| Compound | System | Theory | Remark | Result |
|---|---|---|---|---|
| bare C54-phase TiSi2(001) | surface Ti atom (bonded to 4 Si, and to 2 O and Ru of the adsorbate; level with the adsorbate-free surface's top heavy atom) beside reacted RuO4 (split into O3Ru (on Si and Ti) and O (on Si and Ti)), θ = 0.64 nm⁻² | r²SCAN ΔSCF on r²SCAN+rVV10 geometries | its lab check passed, but had no case like this; the thin slab distorts; the surface is metastable, as it has a lower form; its calibration, in a metal, may not carry over; other products may be lower | binding energy of the Ti 2p3/2 photoemission line (zero at the Fermi level, calibrated using one measured line) 454.30 eV |
| fluorinated anatase TiO2(101), with 5.2 terminal F and 5.2 bridging F per nm² | surface Ti atom (bonded to 2 F and 4 O; 1.7 Å below the surface's top heavy atom; one of 6 alike) | HSE06 ΔSCF on r²SCAN+rVV10 geometries | its lab check passed, but had no case like this; its calibration, in a metal, may not carry over; less sure, as electrons probably drifted into a level that the hole pulls down; functionals disagree widely; less sure for a transition metal in a compound | Ti 2p3/2 BE (vs. E_vac, one-point calibration to experiment) 466.17 eV |
| amorphous HfO2 between TiN(001) electrodes with 5.2 more O per nm² | Ti atom (bonded to 5 O at 1.86 to 2.17 Å and 1 N at 2.24 Å; 4.7 Å from the defect's centre; 2.2 Å into the amorphous HfO2 from the electrode's outer plane) at F on N's site (in the electrode's outer plane) in a stack | r²SCAN ΔSCF | atoms' shifts narrowly missed their lab check; one small model of the interface; the stack has a lower, rebuilt form; includes a wider rearrangement of the stack; atoms move off their sites; a final state screened by an electron from the metal, up to 1 eV under the poorly screened one | titanium 2p3/2 photoelectron binding energy Eb below the Fermi level, calibrated to one experimental reference line 456.54 eV; Ti 2p XPS peak shift on the binding-energy scale, measured from the mean position inside the defect-free electrode 1.48 eV |
| bare TiN(100) surface | surface Ti atom (bonded to 5 N, and to Cl of the adsorbate; 0.1 Å above the adsorbate-free surface's top heavy atom; one of 2 alike) beside the adsorbed product of the step MoO2Cl* → MoO2* + Cl* (earlier: MoO2Cl2 dissociates at its bond to Cl), θ = 0.86 nm⁻² | r²SCAN ΔSCF on r²SCAN+rVV10 geometries | its lab check passed, but had no case like this; its calibration, in a metal, may not carry over; the product may have lower forms | binding energy of the Ti 2p3/2 photoemission line (zero at the Fermi level, calibrated using one measured line) 455.36 eV |
| TiN(001)/a-SiO2/TiN(001) stack with 1.7 extra O atoms per nm² | Ti atom (bonded to 5 N at 2.01 to 2.15 Å; 3.0 Å from the defect's centre; in the electrode's outer plane) at C on O's site (2.7 Å into the amorphous SiO2 from the electrode's outer plane) in a stack | r²SCAN ΔSCF | atoms' shifts narrowly missed their lab check; one small model of the interface; atoms move off their sites | titanium 2p3/2 photoelectron binding energy Eb below the Fermi level, calibrated to one experimental reference line 455.23 eV; Ti 2p XPS peak shift on the binding-energy scale, measured from the mean position inside the defect-free electrode 0.14 eV |
| bare Mo(110) | Ti atom (in Cl2Ti; bonded to 2 Cl, and to 4 Mo of the surface) of reacted TiCl4 (split into Cl2Ti (on Mo) and 2 × Cl (on Mo)), coverage 0.89 per nm² | r²SCAN ΔSCF on r²SCAN+rVV10 geometries | its lab check passed, but had no case like this; its calibration, in a metal, may not carry over; other products may be lower; less sure for a transition metal in a compound | binding energy of the Ti 2p3/2 photoemission line (zero at the Fermi level, calibrated using one measured line) 454.17 eV |
| amorphous Ta2O5 with 4.7 OH per nm² | Ti atom (in C6H18N3Ti; bonded to 3 N, and to 3 O of the surface) of the adsorbed product of the step O-H* + Ti(NMe2)4 → O-Ti(NMe2)3* + HNMe2, coverage 0.79 per nm² | PBEsol ΔSCF on r²SCAN+rVV10 geometries | its lab check passed, but had no case like this; one small patch, and a learned potential made the glass; the surface is metastable, as it has a lower form; its calibration, in a metal, may not carry over; the product may have lower forms; less sure for a transition metal in a compound | Ti 2p3/2 BE (vs. E_vac of the adsorbate-free surface, one-point calibration to experiment) 460.73 eV |
| metal-insulator-metal stack of monoclinic (010) ZrO2 with (001) TiN electrodes and an additional oxygen dose of 5.5 × 10¹⁴ atoms/cm² | mean line of the regular Ti atoms inside the electrode in a stack | LAK ΔSCF on r²SCAN geometries | one small model of the interface | titanium 2p3/2 photoelectron binding energy Eb below the Fermi level, calibrated to one experimental reference line 454.92 eV |